RPBE//rev-vdW-DF2 predicts that the reaction H2O* → OH* + H* on N/Ti-terminated TiN(100) has a reaction barrier measured from the adsorbed reactant of 0.46 eV and an apparent activation energy relative to the gas-phase reactant of 0.27 eV. optB88-vdW//rev-vdW-DF2 gives the reaction NO* → N* + O* on Ru(10-11) (remark: the same calculation in rev-vdW-DF2 missed its lab check) a reaction barrier measured from the adsorbed reactant of 0.12 eV. rev-vdW-DF2 predicts that Al(C2H5)F2(ads) → AlF2(ads) + C2H5(ads) on mixed-terminated (Al/Ir) IrAl(110) (remark: this method missed its lab check; the saddle has no imaginary mode on a rigid slab; an earlier saddle may be higher) has a reaction barrier measured from the adsorbed reactant of 0.18 eV and an apparent activation energy relative to the gas-phase reactant of -1.95 eV. optB88-vdW//rev-vdW-DF2 predicts that the decomposition of chemisorbed or physisorbed CH3C(CH2)NH to surface-bound CH3C(CH2)N and H on Ni/Si-terminated NiSi(111) (remark: the same calculation in rev-vdW-DF2 missed its lab check) has a reaction barrier measured from the adsorbed reactant of 1.47 eV. r²SCAN+rVV10//rev-vdW-DF2 gives the reaction CH2CH(CH2)O* → CH2CH(CH)O* + H* on Mo(111) (remark: the same calculation in rev-vdW-DF2 missed its lab check) a reaction barrier measured from the adsorbed reactant of 0.68 eV. r²SCAN+rVV10//rev-vdW-DF2 gives the reaction RhCp(CO)2* → Rh(CO)2* + (Cp)* on Rh(111) precovered with 1.3 (Cp) per nm² (surface cell area 1.57 nm²) (remark: the same calculation in rev-vdW-DF2 missed its lab check on clean surfaces' barriers; it may split as it lands; DFT didn't follow the whole path; the slab's lower magnetic state isn't used) a reaction barrier measured from the adsorbed reactant of 0.52 eV. RPBE//rev-vdW-DF2 gives the reaction BO* → B* + O* on Al/Rh-terminated RhAl(110) a reaction barrier measured from the adsorbed reactant of 2.12 eV. rev-vdW-DF2 gives the reaction AlH(Cp)* → Al(Cp)* + H* on Al-terminated Al3Ti(110) (remark: this method missed its lab check) a reaction barrier measured from the adsorbed reactant of 0.40 eV. r²SCAN+rVV10//rev-vdW-DF2 predicts that the reaction SiF2N(CH3)2* → N(CH3)2* + SiF2* on Si-terminated IrSi(011) (axes b < a < c) (remark: the same calculation in rev-vdW-DF2 missed its lab check) has a reaction barrier measured from the adsorbed reactant of 0.63 eV. optB88-vdW//rev-vdW-DF2 gives the reaction Ir(hfac)* → Ir* + hfac* on Ir(111) (hfac: hexafluoroacetylacetonate) (remark: the same calculation in rev-vdW-DF2 missed its lab check; the barrier may be too low, as DFT didn't follow the whole path; DFT didn't follow the whole path) a reaction barrier measured from the adsorbed reactant of 1.27 eV. r²SCAN+rVV10//rev-vdW-DF2 predicts that the reaction CH3CCH2* → CH2CCH2* + H* on Al-terminated θ-CuAl2(001) (remark: the same calculation in rev-vdW-DF2 missed its lab check) has a reaction barrier measured from the adsorbed reactant of 1.53 eV. optB88-vdW//rev-vdW-DF2 predicts that the reaction cyclo[CH(SiH2)CHCHCHCH]* → cyclo[CH(SiH)CHCHCHCH]* + H* on Si-terminated CoSi2(111) (remark: the same calculation in rev-vdW-DF2 missed its lab check) has a reaction barrier measured from the adsorbed reactant of 0.10 eV. RPBE//rev-vdW-DF2 predicts that the reaction MoO(NH2)Cl* → MoOCl* + NH2* on Mo/N-terminated β-Mo2N(001) has a reaction barrier measured from the adsorbed reactant of 0.62 eV. optB88-vdW//rev-vdW-DF2 predicts that CH3CH_ads → CH3C_ads + H_ads on silicon-terminated TaSi2(10-12) (remark: the same calculation in rev-vdW-DF2 missed its lab check) has a reaction barrier measured from the adsorbed reactant of 0.50 eV. optB88-vdW//rev-vdW-DF2 gives the reaction Al(N(CH3)2)2(CH3)* → Al(N(CH3)2)2* + CH3* on Al-terminated Al3Ta(110) (remark: the same calculation in rev-vdW-DF2 missed its lab check) a reaction barrier measured from the adsorbed reactant of 1.18 eV and an apparent activation energy relative to the gas-phase reactant of -1.72 eV. RPBE//rev-vdW-DF2 gives the decomposition of chemisorbed or physisorbed CH3NHCCH to surface-bound CH3NCCH and H on Al/Co-terminated CoAl(110) a reaction barrier measured from the adsorbed reactant of 0.89 eV and an apparent activation energy relative to the gas-phase reactant of -1.43 eV.